Simulation summary

Q: What does PET-MAD-S 1.6 (machine-learned potential) give for rhombohedral F3Ga2In2N3 in R3, #146?
A: The volume is 14 Å³/atom.

Q: What does DFT (PBEsol) give for chalcopyrite GeP2Zn (+1.5% [001] uniaxial strain)?
A: The static dielectric constant is 14.
Experimentally, unstrained GeP2Zn (chalcopyrite, I-42d) has a static permittivity of 11.48.

Task: estimate the PBE+U result for orthorhombic HfO2S2Ti in Cmmm, #65.
Answer: volume 16 Å³/atom

Q: What does WC give for HfCoGa5 in P4/mmm?
A: The density of states within about 0.2 eV of the Fermi level is 0.374 states/eV per atom.

Q: What does HSE06@PBE give for BaSrHf2O6 in P4/mmm (+2.25% shear strain between [001] and [110])?
A: The calculated smallest direct gap is 5.577 eV.

Q: What does PBE+D3(BJ) give for monoclinic AlB7N6P2 in Pm, #6?
A: The formation energy is -0.6 eV/atom.

Task: estimate the rVV10 result for trigonal Al4S2SeTe in P3m1, #156.
Answer: volume 25 Å³/atom

Task: estimate the DFT (PBE) result for WC-type CCr in P-6m2, #187 ((0001) in-plane biaxial strain of -2%).
Answer: density of states within about 0.2 eV of the Fermi level 0.307 states/eV per atom, mean Fermi velocity 3.811 10⁵ m/s, energy relative to the unstrained cell 14.43 meV/atom and mean in-plane stress, positive in tension -14.51 GPa

Q: What does DFT (PBE) give for rhombohedral Cu3Pd3Sn2 in R-3m, #166?
A: The density is 9.839 g/cm³, the mean distance to the nearest neighbour is 2.657 Å, the lattice constant a is 4.476 Å, the lattice constant c is 21.80 Å and the mean distance from the Pd site to its 14 nearest neighbours is 2.941 Å.

Q: What does r2SCAN meta-GGA give for rhombohedral C5Hf2Si3 in R3m, #160?
A: The calculated smallest direct gap is 1.036 eV.

Q: What does r2SCAN meta-GGA give for RuNiSi4 in R-3m?
A: The formation energy is -0.3 eV/atom.

Q: What does rev-vdW-DF2 give for hexagonal MoSe2Te2W in P-6m2, #187 ((0001) in-plane biaxial strain of -2.4%)?
A: The lowest optical phonon at the zone centre (negative if imaginary) is 25.83 cm⁻¹.